Computed values

- ordered W0.75Mo0.25Te0.5Se1.5 in P-6m2, #187, at 300 K: r²SCAN+rVV10 median speed of heat-carrying phonons along the lowest-κ direction 1.3 km s⁻¹, median phonon lifetime (heat-carrying modes, minimum-κ direction) 140 ps
- RbPrTe4 in P4/nbm, at 300 K: r²SCAN+rVV10 median speed of heat-carrying phonons along the lowest-κ direction 0.90 km s⁻¹, median phonon lifetime (heat-carrying modes, minimum-κ direction) 14 ps
- Tl2Cu2NpS4 (thallium copper neptunium sulfide) in C2/m, #12, at 300 K: r²SCAN median speed of the phonons responsible for heat conduction along the easiest heat-flow direction 1.1 km s⁻¹, median heat-carrier lifetime in the most thermally conductive direction 3.4 ps
- Li2Ag3PuO6 in C2/m, at 300 K: r²SCAN median speed of heat-carrying phonons along the lowest-κ direction 1.4 km s⁻¹, median phonon lifetime (heat-carrying modes, minimum-κ direction) 10 ps
- Co3MnO8 (cobalt manganese oxide) in R-3m, #166, at 300 K: r²SCAN+U+rVV10 median speed of the phonons responsible for heat conduction along the easiest heat-flow direction 4.4 km s⁻¹, median heat-carrier lifetime in the most thermally conductive direction 21 ps
- CaAs2O6 in P6_3/mcm, #193, at 600 K: r²SCAN median speed of the phonons responsible for heat conduction along the easiest heat-flow direction 3.3 km s⁻¹, median heat-carrier lifetime in the most thermally conductive direction 5.2 ps
- KGdS2 (potassium gadolinium sulfide) in R-3m, #166, at 600 K: r²SCAN+rVV10 median speed of heat-carrying phonons along the lowest-κ direction 1.6 km s⁻¹, median phonon lifetime (heat-carrying modes, minimum-κ direction) 13 ps
- skippenite (Bi2TeSe2), at 300 K: r²SCAN+rVV10 median speed of the phonons responsible for heat conduction along the easiest heat-flow direction 1.1 km s⁻¹, median heat-carrier lifetime in the most thermally conductive direction 14 ps
- Ba2MnZrSe5 (barium manganese zirconium selenide) in Cmc2_1, #36, at 600 K: r²SCAN+rVV10 median speed of the phonons responsible for heat conduction along the easiest heat-flow direction 1.4 km s⁻¹, median heat-carrier lifetime in the most thermally conductive direction 3.6 ps
- L10 VPt, at 600 K: r²SCAN median speed of the phonons responsible for heat conduction along the easiest heat-flow direction 2.2 km s⁻¹, median heat-carrier lifetime in the most thermally conductive direction 4.9 ps
- MgSnTeO6 in P-31c, #163, at 600 K: r²SCAN median speed of the phonons responsible for heat conduction along the easiest heat-flow direction 2.8 km s⁻¹, median heat-carrier lifetime in the most thermally conductive direction 4.1 ps
- LaMg2NbN4 (lanthanum magnesium niobium nitride) in Pmn2_1, #31, at 600 K: r²SCAN median speed of heat-carrying phonons along the lowest-κ direction 2.1 km s⁻¹, median phonon lifetime (heat-carrying modes, minimum-κ direction) 13 ps